Calculated properties

Task: estimate the r²SCAN+rVV10//rev-vdW-DF2 result for surface decomposition of CH2* to CH* + H* on the Si termination of TiSi2(111) in the C54 phase (remark: the same calculation in rev-vdW-DF2 missed its lab check).
Answer: activation barrier from the adsorbed reactant 0.68 eV

Task: estimate the RPBE//rev-vdW-DF2 result for HCOOH* dissociation to CHOH* + O* at the (211) surface of iridium.
Answer: activation barrier from the adsorbed reactant 0.87 eV and energy of the transition state relative to the gas-phase reactant 0.40 eV